DFT results

- α-cristobalite SiO₂(101) slab with 4.9 single Si–OH groups per square nanometer of surface, reaction O-GeCl3* + NH3 → O-GeCl2(NH2)* + HCl (co-reactant's ligand exchange; following O-H* + GeCl4 → O-GeCl3* + HCl; the grafted Ge is bonded to one O of the surface), 1.63 nm² cell: HSE06-D3(BJ)//r²SCAN+rVV10 with a ωB97M-V cluster correction (remark: not checked against measurements) energy change on reactant adsorption (adsorbed minus separated) -0.81 eV, net energy change from isolated reactants to isolated products 0.20 eV, energy of reaction with all products still adsorbed, relative to the isolated reactants -0.22 eV, energy required to desorb the gaseous product 0.42 eV